Calculated properties

Cs3AsTe3 (P21/m) was studied in r²SCAN+rVV10, where its lattice thermal conductivity κ$_{a}$ at 300 K from r2SCAN BTE calculations equals 0.40 W m-1 K-1, its b-axis lattice thermal conductivity at 300 K from the Boltzmann transport equation with r2SCAN equals 0.26 W m-1 K-1, its c-axis lattice thermal conductivity at 300 K from the Boltzmann transport equation with r2SCAN equals 0.33 W m-1 K-1, its phonon MFP at 50% of cumulative κ$_{L}$ at 300 K from the Boltzmann transport equation with r2SCAN equals 5.5 nm, its isotope-pure κ$_{ph}$ at T = 300 K, averaged over directions (BTE, r2SCAN) equals 0.33 W m-1 K-1 and its 4-phonon to total scattering rate ratio for heat-carrying modes (phonon BTE, r2SCAN, 300 K) equals 15.6 %. Within anisotropic Eliashberg theory in PBEsol, TiVAl4B12 (P6mm) is found to have a T$_{c}$ obtained by solving the anisotropic Eliashberg equations of 3.7 K. Within r²SCAN+rVV10, CdGeSe$_{3}$ (C222) is found to have a volumetric mass density of 5.15 g/cm^3, an energy relative to competing phases of 25 meV per atom and a cohesive energy of the solid of 3.15 eV per atom. As$_{11}$Si$_{3}$ (Pm) was studied in r²SCAN+rVV10, where its net magnetization equals 0.00 μB per atom.